DFT results

Crystal, Space group, Theory, Result
Ca₃Pt₅Ga₆, Pmmn, r2SCAN meta-GGA, Ca 3d projected DOS at the Fermi level (states/eV per Ca atom) 0.35; Pt 5d projected DOS at the Fermi level (states/eV per Pt atom) 0.28; Ga 4s projected DOS at the Fermi level (states/eV per Ga atom) 0.078; Ga 4p projected DOS at the Fermi level (states/eV per Ga atom) 0.50
YAgZn₃, Cmcm, r2SCAN meta-GGA, Y 4d projected DOS at the Fermi level (states/eV per Y atom) 1.32; Ag 4d projected DOS at the Fermi level (states/eV per Ag atom) 0.049; Zn 3d projected DOS at the Fermi level (states/eV per Zn atom) 0.009